Simulation summary

crystal  symmetry  system  functional  remark  Fermi velocity averaged over the Fermi surface [×10⁵ m/s]
AlAuCa  No. 62  r2SCAN structure, axes b < a < c  DFT (r2SCAN)  -  6.71
Ga₂Au₃Rb  No. 62  r2SCAN structure, axes b < c < a  DFT (r2SCAN)  -  5.55
C15 Mo₂Zr  No. 227  r2SCAN structure  r²SCAN with spin–orbit coupling  -  6.32
CoPdP  P4/nmm  r2SCAN structure  DFT-PBEsol  -  4.10
L12 Pd3Sn  Pm-3m  r2SCAN structure  DFT (r2SCAN)  -  4.43
Ir₃HfB₄  No. 176  r2SCAN structure  LAK  -  3.70
NiMgGe  No. 62  r2SCAN structure, axes b < a < c  LAK  -  6.04
Sr2Pd2Al  Fdd2  r2SCAN structure, axes c < a < b  LAK  -  3.61
TaInSe₂  No. 187  r2SCAN structure  r²SCAN with spin–orbit coupling  the lattice has imaginary phonons at 295 K in one or more functionals  6.13
YRu2Ge2  I4/mmm  r2SCAN structure  DFT (r2SCAN)  -  5.79
ZnPdY  No. 189  r2SCAN structure  DFT (r2SCAN)  -  4.25
B20 CoSi  -  r2SCAN structure  DFT-PBEsol  -  1.78
alpha-HfSb₂  -  r2SCAN structure, axes c < a < b  DFT (r2SCAN)  -  4.20
hcp Tl  -  r2SCAN structure  DFT-PBEsol  -  12.7
La₂PI₂  No. 164  r2SCAN structure  LAK  without dispersion, so weakly bound layers or chains may lie too far apart  5.25
Ta₂Se  No. 129  r2SCAN structure  DFT-PBEsol  without dispersion, so weakly bound layers or chains may lie too far apart  3.04
L21 InAu₂Lu  -  r2SCAN structure  LAK  -  10.4
TlCu2Se2  I4/mmm  r2SCAN structure  DFT (r2SCAN)  -  4.27
Al₂CaSi₂  No. 164  r2SCAN structure  hybrid DFT (HSE06)  its Fermi surface is small, so slight doping could change this greatly  3.62
Ir₅Mg₂GeB₂  No. 127  r2SCAN structure  LAK  -  8.48
C15 Be₂Nb  -  r2SCAN structure  DFT-PBEsol  -  2.99
B2 AuCd  Pm-3m  r2SCAN structure  DFT (r2SCAN)  the lattice has imaginary phonons at 295 K in one or more functionals  15.9
Tl₄Ba  No. 12  r2SCAN structure, axes b < c < a  DFT-PBEsol  -  5.87
In₂Rh₃S₂ shandite  -  r2SCAN structure  DFT (r2SCAN)  -  3.84